DFT results

1. YbCsS2(11-20) surface (R-3m, rhombohedral), d_slab = 5.9 Å: HSE12s (remark: 4f levels left out) IP 4.38 eV
2. PdMoTi2 (P4/mmm, tetragonal), Cr-for-Mo substitution (CrMo), on 1 of 8 sublattice sites: r2SCAN meta-GGA substitutional energy 0.63 eV
3. Ni2Pt(100) surface (C2/m, monoclinic), d_slab = 7.7 Å: r2SCAN meta-GGA DOS near EF (about ±0.2 eV) 0.774 states/eV per atom, spin polarization near the Fermi level -64.30 %, largest on-site spin moment 1.094 μ_B
4. HgZnSSe (Pm), (010) surface, 14.1 Å film: HSE06 hybrid DFT IP 6.10 eV
5. RbBaBr3 (Pmmn): DFT (PBEsol) (remark: doubtful) mh* (harmonic average over directions) 2.506 m_e
6. NbScO4 (Pnc2, orthorhombic), Hf-for-Nb substitution (HfNb), on 1 of 4 sublattice sites: mBEEF net spin magnetisation per cell 1 μ_B, largest on-site spin moment 0.237 μ_B
7. HfTi3Cr2Ir2 (I4mm): HSE12s theoretical Eg 0.00 eV
8. Fe3MgO4 (Pm-3m, cubic): DFT (PBEsol) theoretical Eg 0.00 eV
9. Ni2CoTiSi2(001) surface (P2_1/m, monoclinic), d_slab = 13.9 Å: DFT (PBEsol) work function 4.70 eV
10. VW2Ge3Si3 (I4mm), Al substituting for Ge (next to 1 Ge, 4 Si, 1 V and 4 W), 1 in 12: r2SCAN meta-GGA substitutional energy -0.50 eV
11. MgCdTaPd9 (I4/mmm): MACE-MPA-0 (machine-learned potential) polycrystalline transverse sound velocity 2.305 km/s, Debye characteristic temperature from elastic data 305.0 K
12. AlOs(110) surface (Pm-3m, cubic), d_slab = 8.5 Å: r2SCAN meta-GGA work function 4.89 eV
13. VK2Br6(110) surface (C2/m, monoclinic), d_slab = 11.7 Å: DFT (PBEsol) theoretical Eg 0.00 eV
14. Zn2SiO4 (I-42m), (101) surface, 4.0 Å film: HSE06 hybrid DFT surface formation energy 0.71 J/m^2
15. GaMnInF6(11-20) surface (P312, trigonal), d_slab = 5.4 Å: r2SCAN+rVV10 electron affinity χ 2.38 eV
16. PtSn2NbTe7Se (Pm, monoclinic): r2SCAN+D3(BJ) mean atomic volume 29.3 Å³ per atom
17. Pt8Pd (I4/mmm), (110) surface, 11.7 Å film: BEEF-vdW DOS near EF (about ±0.2 eV) 1.898 states/eV per atom
18. K2Fr4I3Cl3 (P-3m1, trigonal): SG4 E_form -1.67 eV per atom
19. spinel MnSc2S4, neutral Sc antisite on the Mn site (ScMn), 28-atom supercell: B1WC (remark: not the ground state; doubtful: the moment doesn't fit the electron count, so bands are partly filled on this k-mesh) theoretical widest band gap in the vicinity of the Fermi level 1.835 eV, theoretical occupied-unoccupied gap 0.000 eV, net spin magnetisation per cell 15 μ_B, largest on-site spin moment 4.392 μ_B
20. TaNi3 (P63/mmc): r2SCAN meta-GGA DOS near EF (about ±0.4 eV) 0.490 states/eV per atom
21. SnAgF6 (P-1, triclinic), neutral vacancy on the Ag sublattice (VAg), 32-atom supercell: HSE06 hybrid DFT DOS near EF (about ±0.4 eV) 0.236 states/eV per atom
22. Zn2Hg2Se3Te (R3m, rhombohedral), neutral vacancy on the Zn sublattice (VZn) (site 1 of 2), 32 atoms per supercell, pure elements as reference: r2SCAN meta-GGA (remark: doubtful) energy of formation 2.52 eV
23. CuCaAs(110) surface (I4_1md, tetragonal), d_slab = 5.8 Å: DFT-LDA IP 4.02 eV
24. HoOH (F-43m), (110) surface, 5.5 Å film: r2SCAN meta-GGA magnetic moment per atom 1.33 μ_B/atom
25. GaLaSe2 (Cmcm, orthorhombic): DFT (PBEsol) DOS near EF (about ±0.2 eV) 0.146 states/eV per atom
26. ZnBi2O4 (C2/m): DSH theoretical widest band gap in the vicinity of the Fermi level 3.750 eV, theoretical occupied-unoccupied gap 3.750 eV
27. Al5Ni4Ru(110) surface (P4/mmm, tetragonal), d_slab = 8.3 Å: HSE06 hybrid DFT work function 4.84 eV
28. Pd4Pt4Fe(110) surface (I4/mmm, tetragonal), d_slab = 17.4 Å: EAM (force field) surface formation energy 1.76 J/m^2
29. Ag3Au2 (R-3m, rhombohedral): SCAN+rVV10 (remark: doubtful: it includes the strain energy of another functional's geometry) E_form -0.05 eV per atom
30. YScIn2N4 (P2/m), neutral N vacancy (next to 3 In, 2 Sc and 1 Y), 32-atom cell, from the pure elements: rev-vdW-DF2 (remark: doubtful: it includes the strain energy of another functional's geometry) energy of formation 2.66 eV
31. CdGaSbSe (R3m): r2SCAN meta-GGA theoretical Eg 0.57 eV
32. tetragonal CuSrO2: BEEF-vdW DOS near EF (about ±0.4 eV) 0.203 states/eV per atom